| Compound | Symmetry | Case | Theory | Result |
|---|---|---|---|---|
| SnSi3O8 | C2/m | +1% biaxial strain in the (010) plane | rigid-ion Morse (force field) | V/N 9.3 Å3/atom |
| SrPbZrTiO6 | Pmm2, #25 | lattice fixed to that of BaSrZrTiO6 | DFT-PBEsol | wavenumber of the lowest-lying optical phonon at the Brillouin zone centre (negative if imaginary) -29.83 cm⁻¹; average electronic part of the relative permittivity 5.763; long-wavelength index of refraction (isotropic average) 2.401 |
| PdPtNi2Si4 | Pm | - | SevenNet-l3i5 (machine-learned potential) | V/N 13.7 Å3/atom |
| gamma-titanium aluminide | P4/mmm, #123 | - | EAM (force field) | wavenumber of the lowest-lying optical phonon at the Brillouin zone centre (negative if imaginary) 272.4 cm⁻¹ |